We ran DFT-PBEsol on MgLi [P-6m2, hexagonal] (+0.75% (10-10) biaxial strain) and found that its DOS within ~0.2 eV of EF is 0.481 states/eV per atom, its average electron speed at the Fermi level is 8.225 10⁵ m/s, its E(ε) − E(0) is 0.253 meV/atom and its mean in-plane stress (negative in compression) is 0.257 GPa.

When GeSSe [P3m1, trigonal] is calculated with TPSS (remark: doubtful: it includes the strain energy of another functional's geometry), the formation energy per atom is -0.17 eV/atom.

When hexagonal Mg2Ni [P6222] is calculated with DFT-r2SCAN, the DOS within ~0.4 eV of EF is 0.477 states/eV per atom.

When a two-dimensional crystal of CoBr2 (cobalt(II) bromide) is calculated with PET-OMat-S (machine-learned potential), the mean 2D Young's modulus is 32.90 N/m.

We ran DFT-PBEsol on KFeSe2 [C2/c] (-0.75% biaxial strain in the (001) plane) (remark: doubtful: the gap is so narrow that the bands may be inverted) and found that its mh* (harmonic average over directions) is 0.947 m_0.

When HfSnSSe3 [P3m1] is calculated with DFT-PBEsol, the me* is 0.38 m_0.

When GeSi3C3Sn [Cm] (+3% uniaxial strain along [100]) is calculated with DFT-PBE, the calculated E_gap is 0.22 eV.

When a two-dimensional crystal of FeSe (iron selenide) is calculated with DFT (LDA) (remark: doubtful), the DOS within ~0.2 eV of EF is 0.653 states/eV per atom.

We ran DFT-HSE06 on Pb3Si3N8 [Pm, monoclinic] (in the unit cell of Ge3Si3N8) and found that its calculated lowest direct bandgap is 1.905 eV.

When a two-dimensional crystal of ordered BiSbSe0.5Te2.5 (+1.5% uniaxial strain along the shortest lattice vector) is calculated with DFT-PBEsol, the conduction band minimum below the vacuum level is 4.61 eV.

We ran DFT-r2SCAN on SiO2 (silica) [P6222, hexagonal] (+2% (10-10) biaxial strain) and found that its calculated E_gap is 6.13 eV. When unstrained SiO2 (phase not stated) is measured, the band gap is 9.0 eV (300 K).

We ran DFT-PBEsol on In4AuPt [R-3m, rhombohedral] (+1.5% (0001) biaxial strain) and found that its ε⊥ (normal to the (0001) plane) is -1.586 %.

When hexagonal sodium antimonide [P63/mmc, hexagonal] (-1.2% (11-20) biaxial strain) is calculated with DFT-PBEsol, the E(ε) − E(0) is 1.985 meV/atom and the mean in-plane stress (negative in compression) is -0.607 GPa.

When ordered In0.4Ga0.2Al0.4P [R3m, rhombohedral] is calculated with DFT-PBE (remark: doubtful: it includes the strain energy of another functional's geometry), the formation energy per atom is -0.39 eV/atom.

When SrLaGaO4 (strontium lanthanum gallate) [I4mm, tetragonal] (+2% [110] uniaxial strain, lateral dimensions fixed) is calculated with WC, the E(ε) − E(0) is 3.931 meV/atom and the uniaxial tensile stress (negative in compression) is 4.596 GPa.

We ran LDA+U on Cu2H2OS [Pm, monoclinic] and found that its calculated lowest direct bandgap is 0.493 eV.